According to HSE03, an atomically thin sheet of Ge<sub>2</sub>PBr (+2% equibiaxial in-plane strain) has a calculated smallest direct gap of 1.573 eV.